tetragonal Ca4Mg4Si3Ge in I4mm | GGA-PBEsol | ΔE_mix vs. P4/nmm CaMgGe and P4/nmm CaMgSi 0.022 meV/atom